We ran r2SCAN+rVV10 and r2SCAN on Ag₃TaSe₄ in No. 215 (remark: signs depend on the cell's orientation) and found that its piezo coefficient d14 is -10.5 pC/N.